First-principles data

Compound  Method  Remark  Result
gas-phase reaction NiCl2(SMe2) → NiCl2 + Me2S  ωB97M-V//PBE0-D3(BJ)  this method missed its lab check  ΔH_diss(298 K) of the bond 105.1 kJ mol⁻¹; G(products) − G(reactants) at 298 K and 1 bar 66 kJ mol⁻¹; G(products) − G(reactants) at 500 K and 1 bar 38 kJ mol⁻¹; G(products) − G(reactants) at 700 K and 1 bar 11 kJ mol⁻¹
gas-phase reaction GaCl2(OH) → GaCl2 + OH  CCSD(T)//PBE0-D3(BJ)  not checked against measurements  ΔH_diss(298 K) of the bond 423.1 kJ mol⁻¹
gas-phase reaction YPhCl2 → YCl2 + Ph  CCSD(T)//PBE0-D3(BJ)  not checked against measurements  ΔH_diss(298 K) of the bond 339.0 kJ mol⁻¹
gas-phase reaction PtF → Pt + F  ωB97M(2)//PBE0-D3(BJ)  not checked against measurements; spin-orbit coupling is treated only roughly; a ground state's spin is unsure  ΔH_diss(298 K) of the bond 302.2 kJ mol⁻¹